At the r2SCAN level, a Ga atom (bonded to 4 O; 3.37 Å from the defect) at an O vacancy holding two H (charge +2; as one H on metal and a hydroxyl; the missing O was bonded to 2 In, 1 Ga and 1 Zn; nearest metals Ga at 1.9 Å, In at 2.2 Å, In at 2.6 Å, Zn at 2.6 Å and Zn at 3.5 Å) in reduced-density amorphous InGaZnO$_{4}$ (ρ = 4.75 g cm⁻³) (remark: such values missed their lab check; a learned potential made the glass) shows a quadrupole coupling C_Q of ⁷¹Ga of 14.3 MHz and a field-gradient asymmetry η of 0.81.